Calculated properties

Crystal & Case & Theory & Remark & Computed host E$_{g}$ without dopants [eV] \\
\hline
heavily doped AlP (F-43m) with 3.12% substitution of P by Se ([Se] = 7.6×10²⁰ cm⁻³) & without spin-orbit coupling, periodic arrangement of neutral dopant atoms, undoped bulk r2SCAN cell dimensions & r2SCAN meta-GGA & not checked against measurements & 1.933 \\
1.3×10²¹ cm⁻³ Pb-doped SiC (polytype 4H, P63mc, Si-site dopant fraction 2.78%) & ordered neutral h-site dopants, 4 C neighbors, undoped-host lattice (r2SCAN), site sym. 3m, w/o SOC & HSE06 on r²SCAN geometries & not checked against measurements & 3.137 \\
2H-MoSe2 (P63/mmc) with Br on 2.08% of the Se sites (6.7×10²⁰ cm⁻³) & bulk layered crystal, periodic array of neutral dopants, at the undoped r2SCAN+rVV10 lattice, no spin-orbit coupling & HSE06 on r²SCAN+rVV10 geometries & not checked against measurements & 1.388 \\
InSb (F-43m) with Ge on 6.25% of the In sites (9.0×10²⁰ cm⁻³) & periodic array of neutral dopants, at the undoped r2SCAN+rVV10 lattice, no spin-orbit coupling & HSE06 on r²SCAN geometries & not checked against measurements & 0.320 \\
GaP (F-43m) with O on 3.12% of the P sites (7.7×10²⁰ cm⁻³) & periodic array of neutral dopants, at the undoped r2SCAN lattice, no spin-orbit coupling & r2SCAN meta-GGA & not checked against measurements & 1.850 \\
F-43m phase of BAs with Cd-for-B substitution at 6.25% of the B positions (doping level 2.3×10²¹ cm⁻³) & without spin-orbit coupling, periodic arrangement of neutral dopant atoms, undoped bulk r2SCAN cell dimensions & LAK on r²SCAN geometries & not checked against measurements & 1.714 \\